[PBEsol] SrZrO3 (perovskite, 8 f.u. cell, 1 Na in place of Sr, 1 F in place of O), unstressed, most stable arrangement identified, Pm space group, pseudo-cubic notation with a ≤ b ≤ c (remark: the same calculation in r2SCAN+rVV10 missed its lab check; the cell is polar, so this may be a frozen ferroelectric's response; its force constants are noisier than usual): soft-mode frequency (E ∥ a) = 197 cm-1, soft-mode frequency ω_s in the b direction = 208 cm-1, soft-mode frequency along the c axis = 107 cm-1, a-axis soft-mode contribution normalized to the a-axis ionic dielectric constant = 0.18, Δε_soft/ε_ion along b = 0.13, c-axis soft-mode contribution normalized to the c-axis ionic dielectric constant = 0.10
[LDA] tetragonal (P42/nmc) ZrO2 with Y on 6.25% of the cation sites and Cl on 3.12% of the anion sites, stress-free, one quasi-random Zr30Y2O62Cl2 cell (remark: the same calculation in r2SCAN+rVV10 missed its lab check): relative energy with respect to the ferroelectric Pca2_1 phase = 20.8 meV per formula unit
[r2SCAN+rVV10] zinc blende AlN with Be on 12.5% of the cation sites and Sn on 12.5% of the cation sites, stress-free, one quasi-random Al36Be6Sn6N48 cell: effective coordination number of N = 3.9, average first-shell bond length of N = 1.897 Å
[r2SCAN+rVV10 on rescaled r2SCAN geometries] orthorhombic dinickel silicide [Pnma, No. 62], interstitial helium (He_i) diffusion (remark: not checked against measurements; an unconverged hop may be higher): migration barrier for 3D diffusion without ZPE correction = 0.67 eV, 3D diffusion barrier with r2SCAN zero-point correction = 0.62 eV
[TASK on r2SCAN geometries] Zn2SnO4 (P4122) with Ge on 12.5% of the Zn sites (3.1×10²¹ cm⁻³), periodic array of neutral dopants, site beside 4 O, at the undoped r2SCAN lattice, site symmetry 2, no spin-orbit coupling (remark: not checked against measurements; another form is close in energy, and other methods may prefer it): folding-corrected conduction band slope dE/dk relative to the undoped band's, at the energy one electron per dopant would fill up to = 0.81, unfolded conduction band (CB) weight at the Fermi level for an electron density equal to the dopant density = 70 %, site-projected CB weight on Ge (at the filling level for 1 electron/dopant) = 5.3 %, host CB weight on the substitution site before doping (at E_F for one electron per dopant) = 3.1 %
[r2SCAN on HSE06 geometries] tetragonal zirconium silicate [I41/amd, No. 141], point defect V_Zr, charge -1, spin 1/2, about C1 symmetry, nucleus: Si with 4 O at 1.63 Å, 3.47 Å from the atom with the most spin (remark: this charge is never the stable one; the state is in doubt; the isotropic part lacks core polarization): isotropic HFCC of ²⁹Si = 1.50 MHz, A_dip(²⁹Si) (A∥ = A_iso + 2A_dip) = -0.35 MHz
[optB88-vdW on rev-vdW-DF2 geometries] bare Au(111) substrate, ordered monolayer of the phosphonic acid C6H2F5O3P (R-PO(OH)2 → RPO3H* + ½ H2, R = pentafluorophenyl), grafting density 2.75 molecules/nm², 1 per simulation cell (remark: this kind of calculation missed its lab check; such changes were mostly too negative; noisy by about 0.05 eV; without the herringbone reconstruction): change in work function after coating (Δφ) = 0.63 eV
[LAK on r2SCAN geometries] a-In-Zn-O (cation ratio In:Zn = 1:5), O atom (bonded to 2 In and 2 Zn at 1.96 to 2.20 Å), quenched structure 4, no defects (remark: such values missed their lab check; a learned potential made the glass; the sign means little, as η is near 1): ¹⁷O NMR quadrupolar coupling parameter C_Q = -2.58 MHz
[LDA] (Sc, P)-codoped t-Hf0.5Zr0.5O2 (P42/nmc) with dopants on 9.38% and 9.38% of cation sites, respectively, zero stress, one Hf13Zr13Sc3P3O64 special quasirandom structure (SQS) (remark: not checked against measurements; the tetragonal cell is distorted, and is tetragonal only on average): pseudocubic short-axis length = 4.984 Å, b_pc (a_pc ≤ b_pc ≤ c_pc) = 5.059 Å, max(a_pc, b_pc, c_pc) = 5.104 Å
[RPBE//rev-vdW-DF2] CH3N(CH3)CH2CHNCH3(ads) on Ni2Al3(10-11) with Al termination (remark: the same calculation in rev-vdW-DF2 missed its lab check on binding energies): harmonic free energy of adsorption at 10 Pa and 200 °C = -0.01 eV, harmonic free energy of adsorption at 10 Pa and 300 °C = 0.31 eV, harmonic free energy of adsorption at 10 Pa and 400 °C = 0.63 eV
[r2SCAN with semicore states] amorphous In-Ga-Zn oxide (In:Ga:Zn = 5:1:6), O atom (bonded to 2 In and 2 Zn at 1.99 to 2.34 Å), defect-free, quenched sample 6 (remark: such values missed their lab check; a learned potential made the glass): ¹⁷O NMR quadrupolar coupling parameter C_Q = -2.07 MHz
[HSE06] cubic yttria, point defect N_O, spin magnetic moments of 0 and 1 μB in charge states +1 and 0, respectively (remark: one charge is never the lowest (negative U); the spin is unsure): generalized coordinate change ΔQ, charge states +1/0 = 5.60 amu^½ Å, largest shift in atomic position between the relaxed +1 and 0 charge states = 0.82 Å
[rev-vdW-DF2//r2SCAN+rVV10] amorphous SiO2 surface with 4.1 OH groups per square nanometer, reaction O-H* + Si3H8 → O-SiH2(SiH3)* + SiH4 (first ligand exchange), computational cell spanning 1.45 nm^2 (remark: r2SCAN+rVV10 missed its lab check on barriers; one patch of a glass that a learned potential made): intrinsic activation energy (adsorbed state to transition state) = 1.81 eV, barrier height measured from the separated reactants = 1.12 eV, back-reaction barrier from the surface-bound products = 2.33 eV, overall barrier for reaction and desorption, taken as the largest uphill energy difference from any earlier to any later state = 1.81 eV
[r2SCAN+rVV10] glassy La2Si2O7, reaction La-O + CH3OH → La-OCH3 + H-O of one molecule with one La-O bond, at one typical 2.64 Å bond of the attacked LaO8 unit, leaving-group O attached to 1 Si and 3 La, its other bonds at 94°, 98° and 113° to this one (remark: this method missed its lab check on reaction energies; a learned potential made the glass; other bonds change too; the search is unsure in glasses with a metal): reaction energy ΔE referenced to the isolated molecule and the bare glass, negative if favorable = 1.31 eV
[LAK on r2SCAN+rVV10 geometries] 2H-MoTe2 (space group P63/mmc) with V replacing 2% of the Mo atoms (2.6×10²⁰ cm⁻³), layered bulk crystal, periodic neutral dopants, pristine r2SCAN+rVV10 cell, no SOC (remark: the same calculation in HSE06 missed its lab check; the sampled k-points may miss some valleys): optical effective mass of the undoped host with the same number of holes in a jellium background = 1.14 m₀, ħω_p (unscreened, undoped host with jellium background, equal hole density) = 0.561 eV
[rev-vdW-DF2] adsorbate-free Ru(0001), band of the antisymmetric deformation of CH3 bonded to C (the lower in wavenumber of 2 such; one mode per cell) at the reacting site after the step AlMe2(OiPr) → AlMe(OiPr)* + Me*, slab model with a cell area of 1.0 nm² (remark: not checked against measurements; the product may have lower forms): absolute IR intensity A per cell (E-field perpendicular to the surface) = 0.4 km/mol